InGaSTe (Pm) / DFT-PBEsol / lattice parameter a 4.803 Å / b-axis lattice constant 4.053 Å / length of lattice vector c 10.60 Å / volumetric mass density 5.540 g cm⁻³ / mean distance to the closest neighbouring atom 2.534 Å / β angle of the conventional unit cell 91.53 degrees
ordered Mg0.5Cd0.5Te (P-4m2), 0.5 GPa / DFT-r2SCAN / lattice parameter a 4.592 Å / length of lattice vector c 6.456 Å / volumetric mass density 4.780 g cm⁻³ / mean distance to the closest neighbouring atom 2.795 Å / minimum distance from Mg to its nearest neighbors 2.783 Å / distance from Mg to its farthest first-shell neighbor 2.783 Å
lutetium niobate (P2/c) / DFT-r2SCAN / lattice parameter a 5.051 Å / b-axis lattice constant 5.358 Å / length of lattice vector c 5.246 Å / volumetric mass density 7.797 g cm⁻³ / mean distance to the closest neighbouring atom 1.960 Å / β angle of the conventional unit cell 95.32 degrees
SrMgAgSn2 (I-4m2), uniaxial [001] strain of +1.5% / DFT-r2SCAN / lattice parameter a 4.625 Å / length of lattice vector c 12.49 Å / volumetric mass density 5.682 g cm⁻³ / mean distance to the closest neighbouring atom 3.002 Å / minimum distance from Sr to its nearest neighbors 3.568 Å / distance from Sr to its farthest first-shell neighbor 3.886 Å